DFT results

Compound & Symmetry & Case & Functional & Remark & Result \\
\hline
triclinic InAl2Ga3N6 & P1 & - & PET-OMAD-S (machine-learned potential) & - & polycrystalline longitudinal sound velocity 7.401 km/s; transverse acoustic velocity vT in polycrystalline form 4.126 km/s; Debye temperature derived from elastic moduli 603.1 K \\
orthorhombic TaWN2 & Pmc2_1 & - & DFT (r2SCAN) & - & atomic volume 12 Å³ per atom \\
alpha-Zn2V2O7 & C2/c & -1% uniaxial strain along [001] & DFT (r2SCAN) & - & strain-induced change in total energy 0.483 meV/atom; applied uniaxial stress (σ > 0 for tension) -1.164 GPa \\
tetragonal TiPtCu2 & P4/mmm & - & PET-OMat-S (machine-learned potential) & - & elastic stiffness constant C44 43.02 GPa; νH 0.396 \\
rhombohedral Ge6SiC & R3m & uniaxial [0001] strain of +1% & DFT (r2SCAN) & - & softest optical mode frequency at q = 0 (negative if unstable) 60.21 cm⁻¹ \\
trigonal Pd2AuAgSn & P3m1 & - & optB88-vdW & - & density of states within about 0.2 eV of the Fermi energy 0.439 states/eV per atom \\
hexagonal Nb2PbC & P6_3/mmc & in the Nb2GaC lattice & hybrid DFT (HSE06) & without LO-TO splitting & ω_max(Γ) 745 cm⁻¹ \\
trigonal PtPdTe3S & P3m1 & - & rVV10 & - & formation energy per atom -0.3 eV/atom \\
tetragonal SrAg2SnSi & I4mm & - & DFT (r2SCAN) & - & softest optical mode frequency at q = 0 (negative if unstable) 50.31 cm⁻¹ \\
rhombohedral Ga4Al3N3Sb4 & R3m & - & HSEsol & - & calculated electronic band gap 0.0 eV \\
rhombohedral InScZnO4 & R3m & - & PBEsol on HSE06 bands + SOC & - & one-third of the trace of the electron mobility tensor at room temperature 216.1 cm²/Vs; mobility of electrons within the basal plane at room temperature 228.1 cm²/Vs; electron mobility along the c axis at room temperature 192.1 cm²/Vs \\
Zr3NbC2N2 & P-6m2 & - & DFT (PBEsol) & - & incompressibility 265 GPa \\